Q: What does r2SCAN meta-GGA give for the Fe_i defect in monoclinic Al7BN8 in #8 (an ordered alloy) (remark: a lower state may be missing)?
A: The local moment on the Fe atom (charge +2, in its PAW sphere) is 3.21 μB, the local moment on the Fe atom (charge +1, in its PAW sphere) is 2.65 μB, the local moment on the Fe atom (charge 0, in its PAW sphere) is 2.10 μB and the local moment on the Fe atom (charge -2, in its PAW sphere) is 2.10 μB.